amorphous Si3N4 with 4.3 NH2 and 4.3 NH per nm², reaction N-H* + HfCp(NMe2)3 → N-Hf(C5H5)(NMe2)2* + HNMe2 (HfCp(NMe2)3 = (cyclopentadienyl)tris(dimethylamido)hafnium) at a full inhibitor layer of acetic acid (bound by AcOH + NH2* → C2H3O2* + NH3; 4.3 per nm²), less one molecule per cell,, 1.16 nm² cell, gas at 10 Pa by transition-state theory on HSE06-D3(BJ)//r2SCAN+rVV10 (remark: not checked against measurements; its edge-sharing tetrahedra may be unusually reactive; one patch of a glass that a learned potential made; the slab has a lower form; with estimated vibrations) => base-10 logarithm of the per-site net rate in s⁻¹ at 150 °C, assuming no competing reactions -12.6, base-10 logarithm of the per-site net rate in s⁻¹ at 250 °C, assuming no competing reactions -11.2, base-10 logarithm of the per-site net rate in s⁻¹ at 350 °C, assuming no competing reactions -10.2
amorphous SiO2 with 4.1 OH per nm², reaction Mo(CO)6 → Mo(CO)5* + CO at a full inhibitor layer of butylphosphonic acid (bound by BuPO3H2 + OH* → PC4H10O3* + H2O; 3.4 per nm²), 1.45 nm² cell, gas at 10 Pa by transition-state theory on ωB97M-V//r2SCAN+rVV10 (remark: not checked against measurements; from a constrained structure, not a true saddle; one patch of a glass that a learned potential made; the slab has a lower form; with estimated vibrations) => base-10 logarithm of the per-site net rate in s⁻¹ at 150 °C, assuming no competing reactions -18.1, base-10 logarithm of the per-site net rate in s⁻¹ at 250 °C, assuming no competing reactions -14.7, base-10 logarithm of the per-site net rate in s⁻¹ at 350 °C, assuming no competing reactions -12.4
clean W(110) surface, reaction [C4H7O]* + Ru(tmm)(CO)3 → [C4H7O]Ru(tmm)(CO)2* + CO (Ru(tmm)(CO)3 = tricarbonyl(trimethylenemethane)ruthenium) at a full inhibitor layer of butanal (bound by butanal → C4H7O* + ½ H2; 4.0 per nm²), 1.48 nm² cell, gas at 10 Pa by transition-state theory on r2SCAN+rVV10 (remark: not checked against measurements; from a constrained structure, not a true saddle; the final products' energy is unknown; with estimated vibrations) => base-10 logarithm of the per-site net rate in s⁻¹ at 150 °C, assuming no competing reactions -33.1, base-10 logarithm of the per-site net rate in s⁻¹ at 250 °C, assuming no competing reactions -27.4, base-10 logarithm of the per-site net rate in s⁻¹ at 350 °C, assuming no competing reactions -23.5
hydroxylated monoclinic ZrO$_2$(-111) facet bearing 4.5 bridging OH groups per square nanometer, reaction OH* + AcOH → OAc* + H2O (AcOH = acetic acid), 1.33 nm² cell, gas at 10 Pa by transition-state theory on optB88-vdW//r2SCAN+rVV10 (remark: r2SCAN+rVV10 missed its lab check on sticking probabilities; an upper limit; includes a rearrangement of the surface; no saddle was found; the product isn't quite the equation's) => base-10 logarithm of the per-site net rate in s⁻¹ at 150 °C, assuming no competing reactions 4.5, base-10 logarithm of the per-site net rate in s⁻¹ at 250 °C, assuming no competing reactions 4.5, base-10 logarithm of the per-site net rate in s⁻¹ at 350 °C, assuming no competing reactions 4.4, base-10 logarithm of the per-site net rate in s⁻¹ at 450 °C, assuming no competing reactions 4.4
clean Cu(111) surface, reaction Ru(tmm)(CO)3 → Ru(tmm)(CO)2* + CO* (Ru(tmm)(CO)3 = tricarbonyl(trimethylenemethane)ruthenium) at a full inhibitor layer of benzotriazole (bound by benzotriazole → C6H4N3* + ½ H2; 4.7 per nm²), 1.48 nm² cell, gas at 10 Pa by transition-state theory on rev-vdW-DF2//r2SCAN+rVV10 (remark: not checked against measurements; a surface atom is drawn up, over an unknown barrier; from a constrained structure, not a true saddle; the final products' energy is unknown; with estimated vibrations) => base-10 logarithm of the per-site net rate in s⁻¹ at 150 °C, assuming no competing reactions -31.6, base-10 logarithm of the per-site net rate in s⁻¹ at 250 °C, assuming no competing reactions -25.7, base-10 logarithm of the per-site net rate in s⁻¹ at 350 °C, assuming no competing reactions -21.7
clean Ru(0001) surface, reaction [C4H9S]* + HfCp(OMe)3 → OMe* + [C4H9S]Hf(C5H5)(OMe)2 (HfCp(OMe)3 = (cyclopentadienyl)trimethoxohafnium) at a full inhibitor layer of butanethiol (bound by BuSH → C4H9S* + ½ H2; 5.7 per nm²), less one molecule per cell,, 1.57 nm² cell, gas at 10 Pa by transition-state theory on rev-vdW-DF2//r2SCAN+rVV10 (remark: not checked against measurements; from a constrained structure, not a true saddle; the separated products may be too high; the true top may be higher; with estimated vibrations) => base-10 logarithm of the per-site net rate in s⁻¹ at 150 °C, assuming no competing reactions -37.0, base-10 logarithm of the per-site net rate in s⁻¹ at 250 °C, assuming no competing reactions -31.2, base-10 logarithm of the per-site net rate in s⁻¹ at 350 °C, assuming no competing reactions -27.1
native copper oxide modeled as Cu$_2$O(100) with 5.6 bridging OH nm⁻², reaction OH* + aniline → NHPh* + H2O, 1.43 nm² cell, gas at 10 Pa by transition-state theory on HSE06-D3(BJ)//r2SCAN+rVV10 (remark: r2SCAN+rVV10 missed its lab check on sticking probabilities) => base-10 logarithm of the per-site net rate in s⁻¹ at 150 °C, assuming no competing reactions 1.0, base-10 logarithm of the per-site net rate in s⁻¹ at 250 °C, assuming no competing reactions 0.6, base-10 logarithm of the per-site net rate in s⁻¹ at 350 °C, assuming no competing reactions 0.4, base-10 logarithm of the per-site net rate in s⁻¹ at 450 °C, assuming no competing reactions 0.2
clean Mo(110) surface, reaction Hhfac → C5HF6O2* + H* (by C-H scission; Hhfac = hexafluoroacetylacetone (enol)), 1.12 nm² cell, gas at 10 Pa by transition-state theory on r2SCAN+rVV10 (remark: this method missed its lab check on sticking probabilities; assumes that the H is carried off) => base-10 logarithm of the per-site net rate in s⁻¹ at 150 °C, assuming no competing reactions 4.2, base-10 logarithm of the per-site net rate in s⁻¹ at 250 °C, assuming no competing reactions 4.2, base-10 logarithm of the per-site net rate in s⁻¹ at 350 °C, assuming no competing reactions 4.2, base-10 logarithm of the per-site net rate in s⁻¹ at 450 °C, assuming no competing reactions 4.1
amorphous Al$_2$O$_3$ film surface with an areal OH density of 7.2/nm², reaction B2H6 → B2H6* (in which its B-H bond parts), 1.11 nm² cell, gas at 10 Pa by transition-state theory on ωB97M-V//r2SCAN+rVV10 (remark: r2SCAN+rVV10 missed its lab check on sticking probabilities; includes a surface proton's move; one patch of a glass that a learned potential made; other bonds change too; the product can fall back, so it assumes a further step that takes 1 s; the slab has a lower form; with estimated vibrations) => base-10 logarithm of the per-site net rate in s⁻¹ at 150 °C, assuming no competing reactions -1.3, base-10 logarithm of the per-site net rate in s⁻¹ at 250 °C, assuming no competing reactions -3.4, base-10 logarithm of the per-site net rate in s⁻¹ at 350 °C, assuming no competing reactions -4.8, base-10 logarithm of the per-site net rate in s⁻¹ at 450 °C, assuming no competing reactions -5.9
amorphous HfO2 with 6.7 OH per nm², reaction O-H* + HfCp2Me2 → O-Hf(C5H5)Me2* + CpH (HfCp2Me2 = bis(cyclopentadienyl)dimethylhafnium) at a full inhibitor layer of butanethiol (bound by BuSH + OH* → C4H9S* + H2O; 3.3 per nm²), 1.19 nm² cell, gas at 10 Pa by transition-state theory on HSE06-D3(BJ)//r2SCAN+rVV10 (remark: not checked against measurements; a surface atom is drawn up, over an unknown barrier; an unconfirmed saddle; one patch of a glass that a learned potential made; the separated products may be too high; with estimated vibrations) => base-10 logarithm of the per-site net rate in s⁻¹ at 150 °C, assuming no competing reactions -28.3, base-10 logarithm of the per-site net rate in s⁻¹ at 250 °C, assuming no competing reactions -23.4, base-10 logarithm of the per-site net rate in s⁻¹ at 350 °C, assuming no competing reactions -20.1
amorphous TiO$_2$ film surface with an areal OH density of 4.1/nm², reaction O-H* + Ru(tmm)(CO)3 → O-Ru(CO)3(tmm·H)* (Ru(tmm)(CO)3 = tricarbonyl(trimethylenemethane)ruthenium) at a full inhibitor layer of pyridine (bound by pyridine + H* → C5H6N*; 1.4 per nm²), 1.46 nm² cell, gas at 10 Pa by transition-state theory on HSE06-D3(BJ)//r2SCAN+rVV10 (remark: not checked against measurements; a higher saddle may lie on the way; an unconfirmed saddle; one patch of a glass that a learned potential made; the product can fall back, so it assumes a further step that takes 1 s; the reference layer relaxed to a lower form; with estimated vibrations) => base-10 logarithm of the per-site net rate in s⁻¹ at 150 °C, assuming no competing reactions -10.1, base-10 logarithm of the per-site net rate in s⁻¹ at 250 °C, assuming no competing reactions -10.9, base-10 logarithm of the per-site net rate in s⁻¹ at 350 °C, assuming no competing reactions -11.4
clean TiN(100), reaction [C4H9O3P]H* + RuO4 → [C4H9O3P]ORuO2(OH)* at a full inhibitor layer of butylphosphonic acid (bound by BuPO3H2 → PC4H10O3* + ½ H2; 5.6 per nm²), 1.78 nm² cell, gas at 10 Pa by transition-state theory on optB88-vdW//r2SCAN+rVV10 (remark: not checked against measurements; an unconfirmed saddle; its electronic state is in doubt; the adsorbed precursor is ionized, so this holds only at about one per cell; with estimated vibrations) => base-10 logarithm of the per-site net rate in s⁻¹ at 150 °C, assuming no competing reactions -8.0, base-10 logarithm of the per-site net rate in s⁻¹ at 250 °C, assuming no competing reactions -6.6, base-10 logarithm of the per-site net rate in s⁻¹ at 350 °C, assuming no competing reactions -5.6